According to r2SCAN ΔSCF on r2SCAN+rVV10 geometries, a surface W atom (bonded to H and 10 W; level with the adsorbate-free surface's top heavy atom; one of 2 alike) beside reacted PhSH (split into C6H5S (on W) and H (on W)) on bare W(110) (coverage 0.88 per nm²) (remark: its lab check passed, but had no case like this; other products may be lower) has an E_B(W 4f7/2) (E_F = 0, calibrated to one experimental line) of 31.16 eV, a W 4f7/2 binding energy shift relative to the substrate peak of -0.23 eV, a W 4f7/2 initial-state shift vs. the substrate line of -0.11 eV and a final-state contribution to the W 4f7/2 core-level shift relative to the substrate peak of -0.12 eV.